With GGA-PBEsol, we obtain for Pd₆Au₅In in P2/m a formation energy of -0.22 eV/atom.

With optB88-vdW, we obtain for Pb₂SeTe in P3m1 a formation energy of -0.33 eV/atom.

With LDA, we obtain for α-LiBi a formation energy of -0.42 eV/atom.

With MACE-MPA-0 (machine-learned potential), we obtain for Cd₂Sn₂SiO₈ in C2/m a formation energy of -1.70 eV/atom.

With rVV10, we obtain for Cr₂Pt₂AgAu₃ in Fmmm (remark: doubtful: it includes the strain energy of another functional's geometry) a formation energy of 0.06 eV/atom.

Calculations on Co₄Pt₆Ni₂CuAu₃ in P1 with MACE-MPA-0 (machine-learned potential) yield a formation energy of 0.00 eV/atom.

Calculations on CoAg₄Cu₃ in Pm with GGA-PBEsol yield a formation energy of 0.20 eV/atom.

Calculations on MnCo4Pt in P2/m with r²SCAN yield a formation energy of -0.11 eV/atom.